Calculated properties

- double perovskite LiLa2ReO6: r²SCAN E_form -2.86 eV atom⁻¹